{"compound": "α-cristobalite SiO2(101) with 4.9 single silanols per nm²", "system": "band of the symmetric C-H stretch of CH2 bonded to two C (one mode per cell) at the reacting site after the step O-H* + Ru(EtCp)(dmpd) → O-Ru(EtCp)* + Hdmpd (dmpd = 2,4-dimethylpentadienyl), 1.6 nm² cell", "method": "r2SCAN+rVV10", "remark": "such values missed their lab check in r2SCAN+rVV10; the product may have lower forms", "band position (harmonic approximation) [cm⁻¹]": 2983, "anharmonicity-corrected wavenumber (Morse model) [cm⁻¹]": 2850, "harmonic vibrational frequency upon H-to-D isotopic substitution [cm⁻¹]": 2173}